First-principles data

When oxygen vacancy (V_O) close to the interface between amorphous ZrO2 and amorphous SiO2 (2.7 Å into the amorphous ZrO2 from interface 1, at a site bonded to 3 Zr) is calculated with TASK (remark: one site in one model; the glass itself may hold the carrier; includes a wider rearrangement of the stack; not converged with the cell's size; a lower structure may be missing; the same calculation in HSE06 missed its lab check), the ε(+2/+1) − E_VBM, a-ZrO2 is 3.98 eV.

When an O vacancy near the interface of amorphous ZrO2 on amorphous Al2O3 (5.4 Å into the amorphous ZrO2 from interface 1, at a site bonded to 3 Zr) is calculated with hybrid DFT (HSE06) (remark: one site in one model; a metastable level; the glass itself may hold the carrier; a lower structure may be missing; this method missed its lab check), the ε(+2/+1) − E_VBM, a-ZrO2 is 4.22 eV, the E_c − E(+2/+1), amorphous ZrO2 is 0.85 eV, the ε(+2/+1) − E_VBM, a-Al2O3 is 4.24 eV and the E_c − E(+2/+1), amorphous Al2O3 is 1.20 eV.